DFT results

When a (1-22) slab of Zr15VO32 (zirconium vanadium oxide) (P1) is calculated with r2SCAN+U (remark: with the H2O split), the adsorption energy E_ads of H2O on a surface metal or metalloid cation is -1.47 eV and the E_ads(H2O) − E_ads(NH3) on a metal or metalloid ion is -0.24 eV.
We ran r2SCAN+U on Fe7Si4O16 (100) (P2_1/c) and found that its adsorption energy E_ads of H2O on a surface metal or metalloid cation is -1.38 eV, its adsorption energy E_ads of CO on a surface metal or metalloid cation is -0.56 eV and its E_ads(CO) − E_ads(H2O) on a metal or metalloid ion is 0.82 eV.
We ran r2SCAN+U on a (100) slab of YVO3 (yttrium vanadium oxide) (Pnma) (on: cation) (remark: with the H2O split) and found that its adsorption energy E_ads of H2O on a surface metal or metalloid cation is -2.14 eV and its E_ads(CO) − E_ads(H2O) on a metal or metalloid ion is 1.33 eV.
We ran r²SCAN on monoclinic SrBiO3 (11-3) (on: cation) (remark: with the H2O split) and found that its adsorption energy E_ads of H2O on a surface metal or metalloid cation is -1.80 eV.
When the (20-3) surface of Fe8O9 (P-1) is calculated with r2SCAN+U, the adsorption energy E_ads of H2O on a surface metal or metalloid cation is -0.93 eV, the adsorption energy E_ads of NH3 on a surface metal or metalloid cation is -0.82 eV and the E_ads(H2O) − E_ads(NH3) on a metal or metalloid ion is -0.10 eV.
We ran r²SCAN on the (001) surface of Zr3SiO8 (I-42m) and found that its adsorption energy E_ads of H2O on a surface metal or metalloid cation is -1.30 eV, its adsorption energy E_ads of NH3 on a surface metal or metalloid cation is -1.37 eV and its E_ads(H2O) − E_ads(NH3) on a metal or metalloid ion is 0.07 eV.
When the (110) surface of ZnGaAlO4 (Imma) is calculated with r²SCAN, the adsorption energy E_ads of H2O on a surface metal or metalloid cation is -1.31 eV, the adsorption energy E_ads of NH3 on a surface metal or metalloid cation is -1.44 eV and the E_ads(H2O) − E_ads(NH3) on a metal or metalloid ion is 0.13 eV.
When a (0001) slab of SrNi4O8 (strontium nickel oxide) (R-3m) is calculated with r2SCAN+U (remark: with the H2O split), the adsorption energy E_ads of H2O on a surface metal or metalloid cation is -1.85 eV and the E_ads(H2O) − E_ads(NH3) on a metal or metalloid ion is -0.72 eV.
We ran r2SCAN+U on schafarzikite-type NiSb2O4 (110) and found that its adsorption energy E_ads of H2O on a surface metal or metalloid cation is -0.56 eV, its adsorption energy E_ads of NH3 on a surface metal or metalloid cation is -0.69 eV and its E_ads(H2O) − E_ads(NH3) on a metal or metalloid ion is 0.13 eV.
When a (10-1) slab of CaV3O8 (calcium vanadium oxide) (P2_1/m) (on: cation) is calculated with r2SCAN+U, the adsorption energy E_ads of H2O on a surface metal or metalloid cation is -0.81 eV, the adsorption energy E_ads of NH3 on a surface metal or metalloid cation is -0.95 eV and the E_ads(H2O) − E_ads(NH3) on a metal or metalloid ion is 0.14 eV.
We ran r2SCAN+U on a (001) slab of MgV2O4 (magnesium vanadium oxide) (I4_1/a) and found that its adsorption energy E_ads of H2O on a surface metal or metalloid cation is -0.77 eV, its adsorption energy E_ads of CO on a surface metal or metalloid cation is -0.32 eV and its E_ads(CO) − E_ads(H2O) on a metal or metalloid ion is 0.46 eV.
When the (100) surface of Tl2Ca3O6 (Pbam) (on: cation) is calculated with r²SCAN (remark: with the H2O split), the adsorption energy E_ads of H2O on a surface metal or metalloid cation is -2.54 eV.
We ran r2SCAN+U on a (111) slab of V2O3 (vanadium oxide) (Ibca) (remark: with the H2O split) and found that its adsorption energy E_ads of H2O on a surface metal or metalloid cation is -1.20 eV and its E_ads(CO) − E_ads(H2O) on a metal or metalloid ion is 0.47 eV.
When a (010) slab of Ti2VO4 (titanium vanadium oxide) (C2/c) (on: cation) is calculated with r2SCAN+U (remark: with the H2O split), the adsorption energy E_ads of H2O on a surface metal or metalloid cation is -1.89 eV and the E_ads(CO) − E_ads(H2O) on a metal or metalloid ion is 0.17 eV.
When the (112) surface of CoCrO4 (Cmcm) is calculated with r2SCAN+U, the adsorption energy E_ads of H2O on a surface metal or metalloid cation is -0.79 eV, the adsorption energy E_ads of NH3 on a surface metal or metalloid cation is -1.15 eV and the E_ads(H2O) − E_ads(NH3) on a metal or metalloid ion is 0.36 eV.
When the (010) surface of ZnTeO4 (P2/c) is calculated with r²SCAN, the adsorption energy E_ads of H2O on a surface metal or metalloid cation is -0.97 eV, the adsorption energy E_ads of CO on a surface metal or metalloid cation is -0.41 eV and the E_ads(CO) − E_ads(H2O) on a metal or metalloid ion is 0.56 eV.
When a (20-25) slab of CaMnTi2O6 (calcium manganese titanium oxide) (R3) is calculated with r2SCAN+U, the adsorption energy E_ads of H2O on a surface metal or metalloid cation is -1.36 eV, the adsorption energy E_ads of NH3 on a surface metal or metalloid cation is -1.42 eV and the E_ads(H2O) − E_ads(NH3) on a metal or metalloid ion is 0.05 eV.
When the (001) surface of CeZr11O24 (P1) is calculated with r²SCAN (remark: with the H2O split), the adsorption energy E_ads of H2O on a surface metal or metalloid cation is -1.43 eV and the E_ads(H2O) − E_ads(NH3) on a metal or metalloid ion is -0.30 eV.
When the (210) surface of Gd2TiO5 (Pnma) is calculated with r²SCAN (remark: with the H2O split), the adsorption energy E_ads of H2O on a surface metal or metalloid cation is -1.35 eV and the E_ads(H2O) − E_ads(NH3) on a metal or metalloid ion is -0.28 eV.
We ran r²SCAN on a (001) slab of Ba2O(SO4) (C2/m) (remark: with the H2O split) and found that its adsorption energy E_ads of H2O on a surface metal or metalloid cation is -1.28 eV and its E_ads(H2O) − E_ads(NH3) on a metal or metalloid ion is -0.62 eV.
When the (0001) surface of alpha-Ga2O3 (R-3c) is calculated with r²SCAN (remark: with the H2O split), the adsorption energy E_ads of H2O on a surface metal or metalloid cation is -1.25 eV and the E_ads(H2O) − E_ads(NH3) on a metal or metalloid ion is 0.14 eV.
When a (111) slab of Sc7V9O24 (scandium vanadium oxide) (P1) (on: cation) is calculated with r2SCAN+U (remark: with the H2O split), the adsorption energy E_ads of H2O on a surface metal or metalloid cation is -1.73 eV and the E_ads(H2O) − E_ads(NH3) on a metal or metalloid ion is -0.71 eV.
When a (0001) slab of Sc6NpO12 (scandium neptunium oxide) (R-3) is calculated with r²SCAN, the adsorption energy E_ads of H2O on a surface metal or metalloid cation is -0.93 eV, the adsorption energy E_ads of NH3 on a surface metal or metalloid cation is -0.86 eV and the E_ads(H2O) − E_ads(NH3) on a metal or metalloid ion is -0.07 eV.
When corundum-type Mg4Ta2O9 (0001) is calculated with r²SCAN, the adsorption energy E_ads of H2O on a surface metal or metalloid cation is -1.02 eV, the adsorption energy E_ads of NH3 on a surface metal or metalloid cation is -1.04 eV and the E_ads(H2O) − E_ads(NH3) on a metal or metalloid ion is 0.02 eV.